Simulation summary

When a Ga₂InPAs₂(100) slab (No. 44) (4.1 Å film) is calculated with GGA-PBEsol, the surface energy γ is 0.55 J/m².

We ran GGA-PBE on an ordered NbAs₀.₅P₀.₅(010) slab (No. 44) (8.5 Å film) (remark: doubtful: it includes the strain energy of another functional's geometry) and found that its surface energy γ is 2.46 J/m².

When an ordered Ba₀.₅Ca₀.₅(110) slab (No. 221) (16.4 Å film) is calculated with GGA-PBEsol, the surface energy γ is 0.41 J/m².

We ran LDA on a (010) slab of indium monoselenide (InSe) (No. 58) (5.6 Å film) (remark: doubtful) and found that its surface energy γ is 0.47 J/m².

When the (010) surface of FeCo2Pt3 (C2/m) (5.7 Å film) is calculated with GGA-PBE, the surface energy γ is 2.14 J/m².

We ran PET-OMat-S (machine-learned potential) on a (010) slab of titanium monosilicide (TiSi) (No. 65) (10.5 Å film) and found that its surface energy γ is 1.03 J/m².

When a WSiGe(010) slab (No. 59) (16.1 Å film) is calculated with r²SCAN, the surface energy γ is 2.08 J/m².

When the (001) surface of rock-salt ScN (Fm-3m) (13.4 Å film) is calculated with PW91 (remark: doubtful: it includes the strain energy of another functional's geometry), the surface energy γ is 1.14 J/m².

We ran revPBE on a CdHgSTe(11-20) slab (No. 160) (6.6 Å film) (remark: doubtful: it includes the strain energy of another functional's geometry) and found that its surface energy γ is 0.13 J/m².

We ran PET-MAD-S 1.6 (machine-learned potential) on a cubic titanium disulfide(001) slab (No. 227) (9.8 Å film) and found that its surface energy γ is 0.47 J/m².

We ran SevenNet-0 (machine-learned potential) on a Ni₂CeGe₂(100) slab (No. 139) (8.2 Å film) and found that its surface energy γ is 0.98 J/m².

When a FeMn₃Te₄(10-10) slab (No. 164) (10.6 Å film) is calculated with SevenNet-0 (machine-learned potential), the surface energy γ is 0.40 J/m².

We ran GGA-PBEsol on a Ni₃PtFe₂(110) slab (No. 123) (3.6 Å film) and found that its surface energy γ is 2.46 J/m².

When a PtIrGe₂(100) slab (No. 31) (5.5 Å film) is calculated with LDA, the surface energy γ is 1.86 J/m².

We ran revPBE on an ordered Zr₀.₅Ti₀.₅N(100) slab (No. 59) (4.6 Å film) (remark: doubtful: it includes the strain energy of another functional's geometry) and found that its surface energy γ is 2.37 J/m².

We ran GGA-PBE on a NbSiC₂(10-10) slab (No. 186) (13.7 Å film) (remark: doubtful: it includes the strain energy of another functional's geometry) and found that its surface energy γ is 1.41 J/m².

When a GaIn₂P₃(010) slab (No. 44) (18.2 Å film) is calculated with rVV10 (remark: doubtful: it includes the strain energy of another functional's geometry), the surface energy γ is 0.83 J/m².

When the (10-10) surface of Pd6GeSi2 (P-62m) (22.7 Å film) is calculated with PET-OMat-S (machine-learned potential), the surface energy γ is 1.33 J/m².

We ran GGA-PBE on an ordered W₀.₇₅Mo₀.₂₅(010) slab (No. 65) (4.5 Å film) and found that its surface energy γ is 2.98 J/m².

We ran GGA-PBEsol on a Mo₃NaSe₃(0001) slab (No. 176) (4.5 Å film) and found that its surface energy γ is 1.09 J/m².

When the (10-10) surface of wurtzite GaN (P63mc) (8.4 Å film) is calculated with r²SCAN (remark: doubtful: it includes the strain energy of another functional's geometry), the surface energy γ is 1.78 J/m².

When the (11-20) surface of Si2CGe (R3m) (5.1 Å film) is calculated with MACE-MPA-0 (machine-learned potential), the surface energy γ is 0.86 J/m².

When a Cu₅Ni₂(100) slab (No. 12) (8.2 Å film) is calculated with vdW-DF-C09, the surface energy γ is 2.64 J/m².

In the lab, InAs (F-43m) shows a surface energy of 0.43 J/m² (single crystal, (110) face, indentation). We ran SevenNet-l3i5 (machine-learned potential) on a 2H-indium arsenide(11-20) slab (6.5 Å film) and found that its surface energy γ is 0.43 J/m².

When the (110) surface of AlN (F-43m) (13.9 Å film) is calculated with MEAM (force field), the surface energy γ is 1.80 J/m².

We ran PW91 on the (001) surface of FeSb2 (Pnnm) (4.7 Å film) (remark: doubtful: it includes the strain energy of another functional's geometry) and found that its surface energy γ is 0.99 J/m².

We ran GGA-PBE on an AlGaIn₂N₄(11-20) slab (No. 160) (8.3 Å film) (remark: doubtful: it includes the strain energy of another functional's geometry) and found that its surface energy γ is 1.25 J/m².

We ran EAM (force field) on a Cu₃Au(11-20) slab (No. 166) (4.0 Å film) and found that its surface energy γ is 1.62 J/m².

When an anti-CdCl2-type cesium oxide(11-20) slab (No. 166) (4.1 Å film) is calculated with r²SCAN, the surface energy γ is 0.16 J/m².

We ran GGA-PBEsol on a PtSeTe(11-20) slab (No. 156) (5.9 Å film) and found that its surface energy γ is 0.86 J/m².

We ran LDA on a GaIn₂Sb₃(010) slab (No. 44) (6.8 Å film) (remark: doubtful: it includes the strain energy of another functional's geometry) and found that its surface energy γ is 0.59 J/m².

We ran GGA-PBE on the (11-20) surface of HfNbCN (P3m1) (6.2 Å film) (remark: doubtful: it includes the strain energy of another functional's geometry) and found that its surface energy γ is 3.07 J/m².